Crystal; Space group; Case; Method; ε_∞ used in AMSET
ZrSnTe3; R-3; -; perturbation theory (r2SCAN); 22.8
AgCuAl2Se4; I-42m; -; perturbation theory (r2SCAN); 6.6
Pb7Bi4Te11Se2; C2/m; -; perturbation theory (r2SCAN); 21.7
NaSrHgBi; P4_2/mmc; temperature: 300, bands: hse06, carriers: holes, doping: 19; perturbation theory (r2SCAN); 22.5